Calculated properties

Compound, Space group, Case, Theory, Remark, Result
H-terminated Si(001)-(2×1) except at the reaction site, -, "reaction PH2C(CH3)3(g) → PH2* + C(CH3)3* (dissociative adsorption) at the two atoms of one dimer (bare Si and bare Si), 2.36 nm² supercell", r2SCAN+rVV10, not checked against measurements, adsorption energy before reaction (negative if bound) -1.64 eV; reaction energy (from the separated reactants to the product) -2.79 eV
(0001) surface of β-Si₃N₄ covered with NH₂ (6.0 nm⁻²) and NH (6.0 nm⁻²), -, "reaction Si-N-H* + Ti(NMe2)4 → Si-N-Ti(NMe2)3* + HNMe2 (next cycle's ligand exchange; following N-H* + SiCl4 → N-SiCl3* + HCl and then N-SiCl3* + NH3 → N-SiCl2(NH2)* + HCl and then N-SiCl2(NH2)* + NH3 → N-SiCl(NH2)2* + HCl and then N-SiCl(NH2)2* + NH3 → N-Si(NH2)3* + HCl; the grafted Si is bonded to one NH of the surface), cell area 1.50 nm²", transition-state theory on r2SCAN+rVV10, this method missed its lab check on barriers, "log10 of the rate constant of crossing the barrier in s⁻¹ (from the adsorbed state, 100 °C) 4.6; log10 of the rate constant of crossing the barrier in s⁻¹ (from the adsorbed state, 200 °C) 6.1; log10 of the rate constant of crossing the barrier in s⁻¹ (from the adsorbed state, 300 °C) 7.1; log10 of the rate constant of crossing the barrier in s⁻¹ (from the adsorbed state, 400 °C) 7.8"
"InAs (110) surface, no adsorbates", -, "etch step *InF + F2(g) → *InF-F + F (on 1 As), where F is shared with In (F2 splitting its F-F bond; once the site has reacted with 1 F2), 1.57 nm² supercell", RPBE//r2SCAN+rVV10, not checked against measurements, adsorption energy before reaction (negative if bound) -0.01 eV; reaction energy (from the separated reactants to the product) -4.91 eV
a-InZnO (In:Zn = 1:2), -, O atom (of those within 4 Å) whose 1s level changes most at an O vacancy (charge 0), HSE06 ΔSCF on r2SCAN geometries, not checked against measurements; a learned potential made the glass; some sites may ionize in a larger cell; some sites aren't minima in HSE06; some sites include a lasting rearrangement of the glass, "core-level O 1s binding-energy shift (relative to its element's mean in the defect-free film, mean over the 9 sites where it's bonded to 1 In and 3 Zn) -0.06 eV"
bixbyite In2O3, Ia-3, "P on O's site, charge +3, P relaxed off the site, like an interstitial beside a vacancy, no free-carrier scattering, 1e20 defects/cm³, 300 K, relaxation-time approximation", HSE06 (partly with r2SCAN force constants) + T-matrix and Boltzmann transport, the same calculation in r2SCAN missed its lab check on dopants that give free carriers; the defect's scattering is probably a little low, phonon frequency (below which 50% of the heat is carried) 1.2 THz; phonon mean free path (below which 50% of the heat is carried) 150 nm
clean Rh(111) surface after uptake of 8.0 Cl atoms/nm², -, 0.75 nm² supercell, r2SCAN+rVV10, from a provisional projection; r2SCAN+rVV10's magnetism here may be an artefact, "mean Cl-Rh ICOHP (added Cl bonded to 3 Rh, in an fcc hollow) -1.66 eV; mean Cl-Rh bond order ICOBI (added Cl bonded to 3 Rh, in an fcc hollow) 0.24"
monoclinic ZrO₂, No. 14, "Mg_Zr-Nb_Zr complex, charge -2, spin 1/2, about C1 symmetry, nucleus: O with 1 Zr at 1.98 Å, 1 Nb at 1.99 Å and 1 Mg at 2.16 Å, 1.99 Å from the atom with the most spin", DD-PBE0 on HSE06 geometries, "the sign means little, as η is near 1", quadrupole coupling eQVzz/h of ¹⁷O -1.62 MHz
gas-phase dissociative ionization e⁻ + HfF(NMe2)3 → HfF(NMe2)2 + NMe2⁺ (rearranged) + 2 e⁻, -, -, ωB97M-V//ωB97X-D3(BJ), not checked against measurements, thermochemical threshold energy at 0 K 9.88 eV
InP, No. 216, "Al_In at the P core of the 90° Shockley partial dislocation, Burgers vector 1/6⟨112⟩, line along ⟨110⟩, glide plane (111), core structure: glide set, with the double-period reconstruction, one defect per 16.7 Å of line", r²SCAN, -, "distance from Al to its nearest atom (at the core, charge 0) 2.36 Å; Löwdin charge of Al (at the core, charge 0) 0.42 e; distance of its best site from the core's centre (charge 0) 6.5 Å; excess Voronoi volume of its best site in the clean core (charge 0) -3.4 %"
the aqueous cleavage of the Si-N bond of Si(OH)3-NHSi(NH2)3 (a cluster model of silicon nitride) by HF, -, "3 further explicit waters, etchant at 1 mol/L, associative path", ωB97M-V/C-PCM//B3LYP-D4, this method missed its lab check; the change with temperature is unreliable; ωB97M-V's Si-N barriers are far below those from measured etch rates, "log10 of the Eyring rate per bond in s⁻¹ (80 °C, 1 mol/L of etchant) 6.5"
H loss from SiH₂Cl₂* to give SiHCl₂* and H* on the Si-terminated (110) facet of Mo₃Si already carrying 7.4 Br adatoms per nm², -, supercell area of 1.35 nm², optB88-vdW//rev-vdW-DF2, "the same calculation in rev-vdW-DF2 missed its lab check on clean surfaces' barriers; the saddle has no imaginary mode on a rigid slab; the layer rearranges into a higher form than its reference, and a lower one may exist; it binds differently on the clean surface", "energy of the transition state less that on the clean surface, both relative to the gas 2.18 eV"
a-In–Ga–Zn–O with cation ratio In:Ga:Zn = 1:4:1, -, "Zn atom (bonded to 5 O; 3.97 Å from the defect) at an O vacancy holding one H (charge +1; as H on metal; the missing O was bonded to 3 Ga and 1 Zn; nearest metals Ga at 1.8 Å, Ga at 2.0 Å, Ga at 2.4 Å, Zn at 2.6 Å and Ga at 3.6 Å)", r²SCAN, "not checked against measurements; a learned potential made the glass; without the cell's charged background, about 0.2 eV higher per unit of positive charge; with the core hole its sign may differ", initial-state Zn 1s binding-energy shift (relative to its element's mean in the defect-free film) -0.37 eV; initial-state Zn 1s binding-energy shift (relative to the same atom without the defect) 0.04 eV
a-In–Ga–Zn–O with cation ratio In:Ga:Zn = 5:1:6, -, "O atom (bonded to 2 In and 2 Zn; 2.92 Å from the defect) at an O vacancy holding one H (charge +1; as H on metal; the missing O was bonded to 3 In and 1 Zn; nearest metals Zn at 2.0 Å, In at 2.3 Å, In at 2.4 Å, In at 2.8 Å and In at 2.8 Å)", HSE06 on r2SCAN geometries, "such values missed their lab check; a learned potential made the glass; the sign means little, as η is near 1", quadrupole coupling C_Q of ¹⁷O 2.40 MHz
ferroelectric Pca2_1 Hf₀.₅Zr₀.₅O₂(001) film sandwiched between O-terminated IrO₂(100) electrodes under short-circuit conditions, -, "8 cation planes thick, ordered alloy, rutile IrO2 strained to fit the film, abrupt single-domain model, polarization counted from cubic fluorite, with 1/2 O removed for each outermost cation at its top interface, polarized away from the top interface", LDA on r2SCAN+rVV10 geometries, not checked against measurements; the reference film became distorted at an interface; includes any change in the interface's reconstruction, "energy change from the stoichiometric interface (relative to O2 at 0 K, uncorrected) 3.10 eV per O removed"
thermal atomic layer deposition of ZrSi₂ on Si-terminated ZrSi₂(021) (cell setting c < a < b) using ZrF₄ followed by SiHCl₃ and then H₂, -, "doses: 10 Pa for 2 s then 100 Pa for 10 s then 100 Pa for 10 s, with 5 s purges", a mean-field microkinetic model on RPBE//rev-vdW-DF2 (worse than guessing on published processes), "this model missed its lab check; some by-products' volatility is assumed; saturation is unsure, as dense layers rebuild the surface; no growth of ZrSi2; that may be false, as this functional puts deposition too far uphill", net Si growth per cycle (100 °C) 0.00 atoms/nm²; net Zr growth per cycle (100 °C) 0.00 atoms/nm²; net Si growth per cycle (200 °C) 0.00 atoms/nm²; net Zr growth per cycle (200 °C) 0.00 atoms/nm²; net Si growth per cycle (300 °C) 0.00 atoms/nm²; net Zr growth per cycle (300 °C) 0.00 atoms/nm²
HfO₂/SiO₂/strained-Si₀.₇₅Ge₀.₂₅(001) stack (Si in-plane lattice parameter), -, O atom (bonded to 2 Si at 1.61 to 1.64 Å with an angle of 145°; 3.5 Å from the defect's centre; 1.0 Å into the amorphous SiO2 from the Si0.75Ge0.25/SiO2 interface at the channel's upper face) at an O vacancy with added H and OH (charge 0; 0.2 Å into the amorphous SiO2 from the Si0.75Ge0.25/SiO2 interface at the channel's upper face) in a stack, PBEsol ΔSCF on HSE06 geometries, atoms' shifts narrowly missed their lab check; one small model of the interface; the alloy is an ordered stand-in, core-level O 1s binding-energy shift (relative to the mean line inside the amorphous SiO2 on the channel's upper face without the defect) -0.37 eV; initial-state part of the O 1s shift (relative to the mean line inside the amorphous SiO2 on the channel's upper face without the defect) 0.08 eV; final-state (screening) part of the O 1s shift (relative to the mean line inside the amorphous SiO2 on the channel's upper face without the defect) -0.45 eV
free-electron attachment to vapor-phase ZrF₄(PH₃) releasing one fluorine atom and leaving ZrF₃(PH₃)⁻ as a loosely bound adduct of its fragments, -, -, r2SCAN-D4//ωB97X-D3(BJ), not checked against measurements; another form is lower in this method, thermochemical threshold energy at 0 K 6.12 eV
F/AlN(0001) at θ = 0.75 F per surface Al, -, "Al atom (bonded to 3 Cl, and to 2 F of the surface) of intact adsorbed AlCl3, surface concentration Γ = 1.00 nm⁻²", r2SCAN ΔSCF on r2SCAN+rVV10 geometries, "not checked against measurements; the slab has an unscreened polarization field; partly dissociated, with a bond stretched by over 18%; at best metastable, as a reacted form is lower; a bond of the surface opens", core-level Al 2p3/2 binding-energy shift (relative to Al bonded to 3 Cl in gaseous AlCl3) -0.18 eV; initial-state part of the Al 2p3/2 shift (relative to Al bonded to 3 Cl in gaseous AlCl3) 0.82 eV; final-state (screening) part of the Al 2p3/2 shift (relative to Al bonded to 3 Cl in gaseous AlCl3) -1.00 eV
InGaZnO₄ in the amorphous state, -, "Ga atom (bonded to 4 O; 3.91 Å from the defect) at an O vacancy holding one H (charge -1; as H on metal; the missing O was bonded to 1 In, 2 Ga and 1 Zn; nearest metals Zn at 1.9 Å, Ga at 1.9 Å, In at 2.5 Å, Ga at 2.9 Å and Ga at 3.1 Å)", r²SCAN, "such values missed their lab check; a learned potential made the glass; it may ionize in a larger cell; metals trap two of the electrons, and in HSE06 such forms are almost never as stable as charge +1; includes a lasting rearrangement of the glass", quadrupole coupling C_Q of ⁷¹Ga 12.3 MHz; field-gradient asymmetry η 0.58
ferroelectric Pca2_1 Hf₀.₅Zr₀.₅O₂(001) film sandwiched between Ta-terminated TaN(111) electrodes under short-circuit conditions, -, "8 cation planes thick, ordered alloy, rock-salt TaN strained to fit the film, abrupt single-domain model, polarization counted from cubic fluorite, with 1 O added for each outermost cation at its top interface, polarized away from the top interface", LDA on r2SCAN+rVV10 geometries, not checked against measurements; an electrode reconstructed in the reference capacitor, shift of the top interface's electron barrier from the stoichiometric interface's -0.10 eV
reaction [Pt(C₆H₅N₃)(H₂O)₃]²⁺ ⇌ [Pt(C₆H₅N₃)(OH)(H₂O)₂]⁺ + H⁺ in aqueous solution, -, "ligand, in any protonation state: benzotriazole", ωB97M-V/C-PCM//B3LYP-D4 with no outer waters and a literature proton hydration energy, the same calculation in ωB97M-V/SMD missed its lab check, pKa at 25 °C -6.4
Al₂SbAs, No. 115, "Ag_Al defect, alloy with ordered site occupancies", HSE, -, "distance from the Ag atom to its nearest neighbour, As (charge 0) 2.56 Å; displacement of the Ag atom from the lattice site (charge 0) 0.14 Å; distance from the Ag atom to its nearest neighbour, As (charge -1) 2.56 Å; displacement of the Ag atom from the lattice site (charge -1) 0.14 Å; distance from the Ag atom to its nearest neighbour, As (charge -2) 2.56 Å; displacement of the Ag atom from the lattice site (charge -2) 0.14 Å"
Σ7(321)[1̄11] symmetric tilt GB of CsCl-type RuAl with W replacing Al, -, 3.0 at/nm² of solute, LAK + Landauer transport, the same calculation in r2SCAN missed its lab check on pure metals' clean boundaries; the solute hardly binds there; the solute's site lies off the boundary plane; may not be converged, specific resistance added to the clean boundary's 0.87 fΩ m²; specific resistance 2.05 fΩ m²; mean electron reflection probability 73.6 %; Landauer conductance per area 0.3593 ×10¹⁵ S/m²
uncovered (110) surface of GeO₂ with the rutile structure, -, "ordered monolayer of the phosphonic acid C10H6F17O3P (R-PO(OH)2 → RPO3H* + H*, R = 1H,1H,2H,2H-perfluorodecyl, H* on a surface anion), 3.74 molecules/nm², 2 per cell", optB88-vdW on rev-vdW-DF2 geometries, "not checked against measurements; sensitive to the slab's thickness; a proton has passed between the heads, so the equation gives their average form", "reaction energy per molecule (from the uncoated surface and the gas, negative if favourable) -3.77 eV"
amorphous In-Ga oxide (In:Ga = 3:1), -, "O atom (bonded to 3 In and 1 Ga at 1.95 to 2.45 Å), defect-free, quenched sample 7", r²SCAN, such values missed their lab check; a learned potential made the glass, quadrupole coupling C_Q of ¹⁷O -1.92 MHz; field-gradient asymmetry η 0.83
Ru₂Al₃, No. 139, "vacancy-mediated hafnium diffusion, Al-site species + V_Al pair, chemical-potential range cut off by elemental precipitation or spontaneous vacancies, stability against other compounds not imposed", RPBE on r2SCAN geometries, "the same calculation in r2SCAN missed its lab check; a lower, disordered structure isn't counted; an upper bound; diffusion in real samples may be far faster", activation energy of diffusion with equilibrium vacancies (Ru-rich) 3.06 eV; activation energy of diffusion with equilibrium vacancies (Al-rich) 4.18 eV
gas-phase ion-pair formation e⁻ + SiCl2(SMe) → SiCl2⁻ + SMe⁺ (rearranged) + e⁻, -, -, B2GP-PLYP-D3(BJ)//ωB97X-D3(BJ), not checked against measurements, thermochemical threshold energy at 0 K 8.69 eV
oxidative addition Mo(C₆H₆)(CO)₂(g) + CH₄(g) → MoH(C₆H₆)(CH₃)(CO)₂(g), -, -, ωB97X-D3(BJ), -, "activation entropy at 298 K and 1 bar (from separated reactants, singlet path) -133.7 J/(mol K); zero-point contribution to the activation enthalpy (from separated reactants, singlet path) -3.9 kJ/mol"
TiSi₂, No. 63, "lithium diffusing interstitially, b > c > a", r²SCAN, not checked against measurements, migration barrier (within the (010) plane) 2.19 eV; migration barrier (in all three dimensions) 2.97 eV; solution energy at the highest saddle (against bulk Li) 4.21 eV
a-GaZnO (Ga:Zn = 2:1), -, "Zn atom (bonded to 4 O; 3.01 Å from the defect) at an O vacancy holding one H (charge -1; as H on metal; the missing O was bonded to 3 Ga; nearest metals Ga at 1.5 Å, Ga at 1.7 Å, Ga at 2.1 Å, Zn at 3.6 Å and Ga at 3.6 Å)", r²SCAN, such values missed their lab check; a learned potential made the glass; metals trap two of the electrons, quadrupole coupling C_Q of ⁶⁷Zn 17.2 MHz; field-gradient asymmetry η 0.89
fluorinated (1̄11)-oriented slab of monoclinic HfO₂ with 18.3 × 10¹⁴ fluorine atoms per cm², -, "reaction Hf* + 4 F* + 3 SiBr4(g) → Hf vacancy + HfFBr3(g) + 3 SiFBr3(g) at a top Hf atom (originally bonded to 6 F; already out on the surface, 6.3 Å from its lattice site), reconstructed surface, 1.31 nm² cell", HSE06-D3(BJ)//r2SCAN+rVV10, "r2SCAN+rVV10 missed its lab check on which materials etch; the surface has many rebuilt forms, and lower ones may exist; the surface is metastable, as it has a lower form", overall reaction energy per atom removed 1.57 eV
unpassivated Ge(100) p(2×2) surface with buckled dimers, -, "reaction ZrCl4 → ZrCl3* + Cl* (dissociative adsorption), 1.28 nm² supercell", HSE06-D3(BJ)//r2SCAN+rVV10, not checked against measurements, "adsorption energy before reaction (negative if bound) -1.42 eV; reaction energy (from the separated reactants to the product) -1.28 eV; reaction energy (from the separated reactants to the product, at the best site found) -1.34 eV"